{"formula": "AgGa(SO4)2", "sg": "C2/m", "xc": "DFT-r2SCAN", "highest infrared-active longitudinal optical mode frequency [cm-1]": 1294}
{"formula": "hexagonal cesium cadmium bromide", "case": "hole transport", "xc": "HSE06+SOC", "thermoelectric power (TEP) at 300 K with doping of 1e+18 per cubic centimetre [uV/K]": 540, "thermoelectric power (TEP) at 300 K with doping of 1e+19 per cubic centimetre [uV/K]": 347, "thermoelectric power (TEP) at 300 K with doping of 1e+20 per cubic centimetre [uV/K]": 193, "thermoelectric power (TEP) at 300 K with doping of 1e+21 per cubic centimetre [uV/K]": 86}